formula & case & theory & remark & result \\
\hline
Ir(111), with a quarter layer of O in fcc hollows (2×2) & surface Ir atom (bonded to 9 Ir, and to C of the adsorbate; 1.2 Å below the adsorbate-free surface's top heavy atom; one of 2 alike) beside reacted GaMe3 (split into CH3Ga (on Ir) and 2 × CH3 (on Ir)), coverage 0.98 per nm² & PBEsol ΔSCF on r2SCAN+rVV10 geometries & its lab check passed, but had no case like this; other products may be lower & Ir 4f7/2 core-level binding energy relative to E$_F$ (calibrated against one experimental peak) 60.39 eV; ΔBE(Ir 4f7/2) vs. the substrate peak -0.42 eV \\
β-Si$_3$N$_4$(0001) surface with 6.0 NH$_2$ and 6.0 NH groups per nm² & Ir atom (in C10H14IrO4; bonded to 4 O, and to 2 N of the surface) of the adsorbed product of the step N-H* + Ir(acac)3 → N-Ir(acac)2* + Hacac, adsorbed at a surface density of 0.67 × 10¹⁴ per cm² & PBEsol ΔSCF on r2SCAN+rVV10 geometries & its lab check passed, but had no case like this; its calibration, in a metal, may not carry over; the product may have lower forms; less sure for a transition metal in a compound & Ir 4f7/2 binding energy (referenced to the vacuum level of the adsorbate-free surface, calibrated to one measured line) 66.03 eV \\
clean IrO$_2$(110) & - & r2SCAN ΔSCF on r2SCAN+rVV10 geometries & its lab check passed, but had no case like this; the thin slab distorts; its calibration, in a metal, may not carry over & binding energy of iridium 4f7/2 core electrons in the bulk interior, relative to the Fermi energy and calibrated to one measured line 61.88 eV \\